Calculated properties

With ωB97M-V//r²SCAN+rVV10, we obtain for HCOOH adsorbate on the (101) surface of α-cristobalite SiO₂ bearing 2.4 Me3SiO– and 2.4 OH groups per nm² (coverage 0.61 per nm², reacted: C2H5O2 (with CH3 from the surface, on Si)) (remark: not checked against measurements; one of several forms of this termination; other products may be lower) a reactive adsorption energy from the gas (negative if exothermic) of -1.56 eV.
Calculations on CH2 adsorbed on fluorinated α-Al2O3(0001), with 15.3 bridging F per nm² (coverage 0.73 per nm², reacted: CH2F (with F from the surface, on Al)) with HSE06-D3//r²SCAN+rVV10 (remark: not checked against measurements; other products may be lower) yield a reactive adsorption energy from the gas (negative if exothermic) of -0.64 eV.
Calculations on CH₃ on Si(100)-(2×1) with each dimer atom capped by a single H (coverage 0.85 per nm², reacted: CH4 (with H from the surface, unbound)) with rev-vdW-DF2//r²SCAN+rVV10 (remark: not checked against measurements; other products may be lower) yield a reactive adsorption energy from the gas (negative if exothermic) of -1.44 eV.
With r²SCAN+rVV10, we obtain for CF on an amorphous HfO₂ film surface with [OH] = 6.7 nm⁻² (coverage 0.84 per nm², reacted: split into CO (with O from the surface, on Hf) and F (on Hf), 1 C-F bond opened) (remark: not checked against measurements; one small patch, and a learned potential made the glass; other products may be lower) a reactive adsorption energy from the gas (negative if exothermic) of -3.25 eV.
With vdW-DF2, we obtain for ZnMe2 adsorbed on bare Ru(0001) (coverage 0.99 per nm², reacted: split into ZnCH3 (on Ru) and CH3 (on Ru), 1 Zn-C bond opened) (remark: the same calculation in r2SCAN+rVV10 missed its lab check; other products may be lower) a reactive adsorption energy from the gas (negative if exothermic) of -1.25 eV.
Calculations on MeCHO adsorbed on hydroxylated anatase TiO2(001), with 4.7 terminal OH per nm² (coverage 0.78 per nm², reacted: C2H5O2 (with OH from the surface, on Ti)) with ωB97M-V//r²SCAN+rVV10 (remark: not checked against measurements; the real surface's reconstruction is left out; other products may be lower) yield a reactive adsorption energy from the gas (negative if exothermic) of -0.80 eV.